Crystal; Space group; Functional; σ_abs/V for a small spherical nanoparticle in water at λ = 400–700 nm [μm²/μm³]; σ_abs/V for a small spherical nanoparticle in water at λ = 700–1350 nm [μm²/μm³]
Ba2CaMg; P4mm; r²SCAN; 45; 7.7